- corundum (aluminum(III) oxide), Ta replacing Al (TaAl), neutral charge state, spin magnetic moment 2 μ$_{B}$: DFT-HSE06 nearest-neighbor Ta–O distance 2.01 Å, Ta–O distance to the 2nd nearest O atom 2.02 Å, interatomic distance r(Ta–O) to the 3rd closest O atom 2.07 Å, d(Ta–O) for the 4th nearest O atom 2.09 Å, d(Ta–O) for the 5th nearest O atom 2.12 Å, d(Ta–O) for the 6th nearest O atom 2.13 Å